First-principles data

Compound; Space group; Case; measured; Theory; Remark; Result
ordered In0.5Ga0.5P; P3m1; -; -; MACE-MPA-0+D3(BJ) (machine-learned potential); -; ΔEf -0.26 eV/atom
rutile tin dioxide(001) surface; P42/mnm; 8.0 Å thick; SnO2 (rutile, P42/mnm): electron affinity 4.5 eV (approximate, from conduction band minimum versus vacuum); HSE06@PBE; -; EA 5.64 eV
Ge2SSe; P21/m; sheet, 1 layer; -; MACE-MPA-0 (machine-learned potential); doubtful: it includes the strain energy of another functional's geometry; ΔEf -0.22 eV/atom
zinc-blende AlP; F-43m; (110) surface, 3.9 Å film; -; GGA-PBE; -; EA 3.76 eV
InGaSbAs; P3m1; (11-20) surface, 8.5 Å film; -; GGA-PBEsol; -; EA 3.88 eV
1T-tin diselenide; P-3m1; sheet, number of layers: 5; -; PBE+D3(BJ); -; "average nearest-neighbour interatomic distance 2.731 Å; thickness excluding van der Waals radii 27.26 Å; average spacing between adjacent layers 6.018 Å"
FeSi-type ruthenium monosilicide; -; neutral Si on the Ru site, 32-atom host supercell; -; GGA-PBE; -; calculated HOMO-LUMO energy gap ΔEHL 0.000 eV
2H-WSSe; P63mc; sheet, number of layers: 4; -; r²SCAN+D3(BJ); doubtful; ionization potential (IP) 5.81 eV
ordered W0.5Mo0.5Te2; P21/m; neutral Te vacancy (site 2 of 4), 24-atom supercell, elemental reference states; -; optB88-vdW; doubtful: it includes the strain energy of another functional's geometry; E_form 2.19 eV
InGa3Se4; Cm; sheet, 2 layers; -; RPBE+D3; doubtful; ionization potential (IP) 5.36 eV
Fe3CoPdNi(010) surface; Amm2; 3.6 Å thick; -; AM05; doubtful: it includes the strain energy of another functional's geometry; surface energy σ 2.69 J/m²
ordered ZrSe1.5S0.5; Cm; sheet, 1L; -; PBE+D3(BJ); -; "average nearest-neighbour interatomic distance 2.618 Å; thickness excluding van der Waals radii 3.226 Å; unit-cell edge length a 3.726 Å; b 6.437 Å"
Hg2AsI; R3m; -; -; AM05; -; D(E) averaged from about 0.2 eV below to about 0.2 eV above EF 0.087 states/eV per atom
ScSbS3; -; sheet; -; GGA-PBE; doubtful; EA 5.24 eV
ordered ZnS0.5Se0.5; R3m; neutral Se vacancy (site 1 of 2), 32-atom supercell, elemental reference states; -; r2SCAN meta-GGA; -; E_form 3.82 eV
BaAu2PbO4; C2/m; -; -; GGA-PBE; -; "unit-cell edge length a 12.43 Å; b 3.806 Å; cell length c 6.951 Å; volumetric mass density 8.236 g cm⁻³; average nearest-neighbour interatomic distance 2.105 Å; conventional unit-cell parameter β 100.2 degrees"